Relaxed structures from a DFT study of B on Si's site next to interstitial Li in SiO2 (P3221)

They can include metastable forms, forms that only their symmetry keeps from distorting, and reference structures, such as a clean host or a free molecule. Many lattices were held, and may come from another functional. Learned potentials proposed many of the starting structures, and made any amorphous part.

A supercell with the defect (1 B, 1 Li, 96 O and 47 Si atoms, charge +1, net moment 1 μB), relaxed in HSE06:
145
Lattice="-12.2981 4.2602 0 -2.4596 -12.7805 0 7.3788 4.2602 10.8321" pbc="T T T"
Si -6.096 -10.508 0.038
Si -8.544 -6.268 0.02
Si -10.98 -2.012 0.01
Si -6.077 -2.002 0.012
Si -8.519 2.217 0.018
O -4.624 -10.265 0.635
O -12.026 -6.004 0.648
O -2.149 -6.044 0.64
O -4.615 -1.746 0.637
O -11.958 2.486 0.59
O -7.061 2.471 0.642
O -7.082 -6.061 0.653
O -9.53 -1.762 0.661
O -2.179 -11.047 1.114
O -4.607 -6.787 1.146
O -2.136 -2.424 1.09
O -9.562 -6.74 1.178
O -11.985 -2.521 1.162
O -7.067 -2.479 1.191
O -9.521 1.745 1.184
O -4.608 1.776 1.22
Si -3.619 -10.789 1.785
Si -6.058 -6.551 1.794
Si -11.018 -6.489 1.818
Si -1.142 -6.537 1.802
Si -8.528 -2.258 1.822
Si -3.585 -2.261 1.762
Si -10.991 1.996 1.793
Si -6.078 1.999 1.83
O -1.66 -7.923 2.437
O -4.046 -3.69 2.357
O -11.517 0.622 2.442
O -1.694 0.607 2.408
O -11.529 -7.869 2.468
O -6.561 -7.928 2.458
O -9.031 -3.645 2.464
O -6.603 0.62 2.468
O -5.971 -5.411 2.94
O 1.359 -1.129 2.936
O -3.53 -9.684 2.955
O -10.936 -5.362 2.976
O -1.052 -5.43 2.975
O -8.469 -1.151 2.998
O -3.524 -1.193 2.972
O -6.023 3.13 2.979
Si -4.994 -4.276 3.518
Si -7.49 -8.556 3.613
Si -2.602 -8.535 3.593
Si -9.967 -4.252 3.625
Si -0.119 -4.282 3.616
Si -7.541 0.003 3.621
Si -2.589 -0.031 3.589
Si -10.009 4.261 3.607
O -5.89 -3.061 4.108
O -3.538 -7.378 4.216
O -8.375 -7.394 4.288
O -1.066 -3.154 4.267
O -10.821 -3.093 4.333
O -8.471 1.126 4.285
O -3.538 1.084 4.254
O 1.346 1.132 4.255
O -4.115 -4.869 4.733
O -1.632 -0.639 4.735
O -1.691 -9.143 4.774
O -9.03 -4.904 4.773
O 0.834 -4.881 4.778
O -6.583 -0.623 4.773
O -9.081 3.626 4.766
O -4.11 3.587 4.768
Si -5.943 -1.984 5.289
Si -8.56 -6.292 5.423
Si -3.607 -6.26 5.368
Si -1.115 -2.009 5.399
Si -3.614 2.2 5.416
Si -8.545 2.262 5.429
Si 1.286 2.253 5.411
Si 1.326 -6.241 5.484
O 0.333 -1.766 6.049
O 2.746 2.499 6.044
O -2.183 -6.02 6.064
O -4.585 -1.754 6.096
O -7.083 2.522 6.055
O -2.17 2.453 6.073
O -7.175 -5.925 6.214
O -9.585 -1.7 6.288
O -4.655 -6.757 6.501
O -6.888 -2.669 6.49
O 0.271 -6.758 6.587
O -2.121 -2.485 6.572
O 2.772 -2.498 6.608
O -4.642 1.7 6.554
O 0.302 1.756 6.586
O -7.115 5.983 6.557
Si -6.055 -6.55 7.227
Si -1.183 -6.516 7.229
Si -3.551 -2.259 7.247
Si 1.309 -2.259 7.236
Si -6.09 1.97 7.201
Si -1.153 1.978 7.229
Si 3.737 2.009 7.211
Li -7.446 -4.245 7.401
B 3.223 -6.314 7.496
O -6.656 0.591 7.814
O -1.7 -7.897 7.868
O 3.173 -7.666 7.887
O -4.071 -3.653 7.868
O 0.768 -3.633 7.884
O -1.653 0.593 7.877
O 3.225 0.657 7.901
O -4.093 4.866 7.884
O -5.999 -5.33 8.319
O 3.868 3.181 8.315
O -1.112 -5.391 8.381
O 3.742 -5.419 8.357
O -3.519 -1.155 8.412
O 1.369 -1.136 8.39
O -5.97 3.081 8.369
O -1.097 3.105 8.383
Si 2.287 -8.464 9.022
Si -4.991 -4.26 9.041
Si -0.176 -4.256 9.035
Si -7.587 -0.029 8.975
Si -2.583 -0.003 9.048
Si 2.303 -0.005 9.047
Si -5.054 4.224 9.027
Si -0.159 4.24 9.027
O -5.966 -3.135 9.642
O -5.985 5.392 9.627
O 1.331 -7.405 9.74
O -1.119 -3.126 9.687
O 3.822 -3.138 9.656
O -3.525 1.14 9.673
O 1.362 1.118 9.709
O -1.103 5.373 9.678
O 5.807 3.65 10.042
O -6.634 -0.669 10.11
O -4.113 -4.922 10.194
O 0.755 -4.892 10.191
O -1.657 -0.615 10.214
O 3.258 -0.637 10.182
O -4.129 3.629 10.2
O 0.785 3.63 10.181
Si -6.085 -2.007 10.807
Si 3.775 -2.021 10.821
Si 6.266 2.274 10.766
